Calculated properties

At the r2SCAN meta-GGA level, Ca8Mg2Sn (space group Immm) shows a width of hyperbolic range of 0.00 eV and a mean interband ε2 from 800 to 2500 nm of 31.
At the r2SCAN meta-GGA level, MgAg6Ga5 (space group C2/m, no. 12) shows a width of hyperbolic range of 0.00 eV and a mean interband ε2 from 800 to 2500 nm of 59.
At the r2SCAN meta-GGA level, CuAgIn (space group Pnma, no. 62) shows a width of hyperbolic range of 0.00 eV and a mean interband ε2 from 800 to 2500 nm of 36.
At the r2SCAN meta-GGA level, Ca2PdPt3Zn4 (space group P-4m2, no. 115) shows a width of hyperbolic range of 0.00 eV and a mean interband ε2 from 800 to 2500 nm of 40.
According to r2SCAN meta-GGA, Ni5As4 (space group C2/m, no. 12) has a width of hyperbolic range of 0.00 eV and a mean interband ε2 from 800 to 2500 nm of 46.
At the r2SCAN meta-GGA level, ZrCuGeAs (space group P4/nmm, no. 129) shows a width of hyperbolic range of 0.00 eV and a mean interband ε2 from 800 to 2500 nm of 38.
According to r2SCAN meta-GGA, LaRh2Al9 (space group I41/amd, no. 141) has a width of hyperbolic range of 0.00 eV and a mean interband ε2 from 800 to 2500 nm of 48.
At the r2SCAN meta-GGA level, MgMo4Rh5 (space group P4/mmm, no. 123) shows a width of hyperbolic range of 0.00 eV and a mean interband ε2 from 800 to 2500 nm of 47.
According to r2SCAN meta-GGA, ScNi2Ag (space group P4/mmm, no. 123) has a width of hyperbolic range of 0.00 eV and a mean interband ε2 from 800 to 2500 nm of 34.
At the r2SCAN meta-GGA level, Y3Mg3Ir2Cu (space group P-62m, no. 189) shows a width of hyperbolic range of 0.00 eV and a mean interband ε2 from 800 to 2500 nm of 44.
At the r2SCAN meta-GGA level, InGa2Sn (space group Cmcm) shows a width of hyperbolic range of 0.00 eV and a mean interband ε2 from 800 to 2500 nm of 103.
According to r2SCAN meta-GGA, Mg4PdGa (space group C2/c, no. 15) has a width of hyperbolic range of 0.00 eV and a mean interband ε2 from 800 to 2500 nm of 59.
According to r²SCAN+rVV10, AuBi2As (space group R3m, no. 160) has a width of hyperbolic range of 0.00 eV and a mean interband ε2 from 800 to 2500 nm of 86.
At the r2SCAN meta-GGA level, Ca2Cu5Zn12 (space group R-3m, no. 166) shows a width of hyperbolic range of 0.00 eV and a mean interband ε2 from 800 to 2500 nm of 71.
According to r2SCAN meta-GGA, Hf2IrAu (space group P4/mmm, no. 123) has a width of hyperbolic range of 0.00 eV and a mean interband ε2 from 800 to 2500 nm of 44.
According to r2SCAN meta-GGA, rhombohedral nickel carbide has a width of hyperbolic range of 0.00 eV and a mean interband ε2 from 800 to 2500 nm of 38.